Simulation summary

At the PBEsol on HSE06 geometries level, the Be(Al)–Mg(Al) pair in w-aluminium nitride (charge 0, spin 1, about C1 symmetry, nucleus: Al with 4 N at 1.87 to 1.90 Å, 1.88 Å from the atom with the most spin) shows a quadrupole coupling constant CQ(²⁷Al) of 4.45 MHz and a spin-up minus spin-down electron count in the atom's Voronoi cell of 0.001 electrons.